DFT results

Within PBEsol, Al randomly substituted for Cu in copper dialuminide (CuAl2) [I4/mcm, no. 140] (9% of Cu sites, equivalent to 2.9 per 100 total lattice sites) is found to have a typical Cu–Cu nearest-neighbor distance of 2.42 Å, a typical nearest-neighbor distance from Cu to Al of 2.51 Å and a typical Al–Al nearest-neighbor distance of 2.70 Å.

Within PBEsol, amorphous Cu20Al80 (a-Cu20Al80) (melt-quench model) (remark: a learned potential made the glass) is found to have a typical Cu–Cu nearest-neighbor distance of 2.62 Å, a typical distance from Cu to its nearest Al neighbor of 2.46 Å and a typical Al–Al nearest-neighbor distance of 2.70 Å.

amorphous Cu20Si80 (a-Cu20Si80) (melt-quench model) was studied in PBEsol (remark: not fully relaxed; a learned potential made the glass), where its typical Cu–Cu nearest-neighbor distance equals 2.50 Å, its typical distance from Cu to its nearest Si neighbor equals 2.35 Å and its typical Si–Si nearest-neighbor distance equals 2.34 Å.

Within PBEsol, randomly placed Cu atoms on Ru sites in RuAl [Pm-3m] (6.1 per 100 lattice sites, or 12% of the Ru sites) is found to have a typical Cu–Cu nearest-neighbor distance of 3.81 Å, a typical nearest-neighbor distance from Cu to Ru of 2.88 Å, a typical nearest-neighbor distance from Cu to Al of 2.59 Å, a typical Ru–Ru nearest-neighbor distance of 2.96 Å, a typical nearest-neighbor distance from Ru to Al of 2.54 Å and a typical Al–Al nearest-neighbor distance of 2.91 Å.